Calculated properties

Q: What does HSE06 give for Be-substituted wurtzite AlN, 6.25% on cation sites, with 2.08% of N sites vacant to compensate (cell and ions relaxed to zero stress, single Al45Be3N47 SQS cell) (remark: the same calculation in r2SCAN+rVV10 missed its lab check)?
A: The electromechanical coupling coefficient k_t² is 7.5 %.

Task: estimate the HSE06 result for Be and Ge co-doped wurtzite AlN (8.33% and 8.33% of cation sites, respectively) (cell and ions relaxed to zero stress, single Al40Be4Ge4N48 SQS cell) (remark: the same calculation in r2SCAN+rVV10 missed its lab check).
Answer: electromechanical coupling coefficient k_t² 5.9 %

Task: estimate the LDA result for Sc-doped wurtzite GaN with Sc on 16.7% of cation sites ((0001) layer biaxially strained by +1%, one Ga40Sc8N48 quasirandom cell, no configurational averaging) (remark: not checked against measurements).
Answer: electromechanical coupling coefficient k_t² 6.5 %

Task: estimate the LDA result for wurtzite GaN with In on 16.7% of the cation sites ((0001) film at +1% biaxial strain, one quasi-random Ga40In8N48 cell) (remark: not checked against measurements).
Answer: electromechanical coupling coefficient k_t² 2.8 %

Task: estimate the PBEsol result for wurtzite AlN with Si on 6.25% of the cation sites and compensating vacancies on 2.08% of the cation sites ((0001) film at -1% biaxial strain, one quasi-random Al44Si3N48 cell) (remark: the same calculation in r2SCAN+rVV10 missed its lab check).
Answer: electromechanical coupling coefficient k_t² 5.9 %

Task: estimate the LDA result for wurtzite GaN ((0001) film at -3% biaxial strain) (remark: not checked against measurements).
Answer: electromechanical coupling coefficient k_t² 0.6 %

Task: estimate the PBEsol result for wurtzite GaN with Ca on 8.33% of the cation sites and Si on 8.33% of the cation sites ((0001) film at +2% biaxial strain, one quasi-random Ga40Ca4Si4N48 cell) (remark: not checked against measurements).
Answer: electromechanical coupling coefficient k_t² 3.8 %

Q: What does LDA give for wurtzite Al0.83Sc0.17N with Lu on 12.5% of the cation sites (stress-free, one quasi-random Al34Sc8Lu6N48 cell) (remark: the same calculation in r2SCAN+rVV10 missed its lab check)?
A: The electromechanical coupling coefficient k_t² is 21.0 %.

Task: estimate the r²SCAN result for wurtzite AlN with Ca on 8.33% of the cation sites and Ge on 8.33% of the cation sites (stress-free, one quasi-random Al40Ca4Ge4N48 cell) (remark: the same calculation in r2SCAN+rVV10 missed its lab check).
Answer: electromechanical coupling coefficient k_t² 6.2 %

Q: What does r²SCAN+rVV10 give for Mg-doped wurtzite ZnO with Mg on 66.7% of cation sites ((0001) layer biaxially strained by +2%, one Mg32Zn16O48 quasirandom cell, no configurational averaging) (remark: not checked against measurements)?
A: The electromechanical coupling coefficient k_t² is 43.6 %.

Q: What does r²SCAN give for wurtzite ZnO with Mg on 50% of the cation sites, with the dopants confined to every second basal plane (stress-free, Zn24Mg24O48 cell) (remark: not checked against measurements)?
A: The electromechanical coupling coefficient k_t² is 15.5 %.

Task: estimate the r²SCAN+rVV10 result for In-doped wurtzite GaN with In on 33.3% of cation sites (cell and ions relaxed to zero stress, single Ga32In16N48 SQS cell) (remark: not checked against measurements).
Answer: electromechanical coupling coefficient k_t² 2.7 %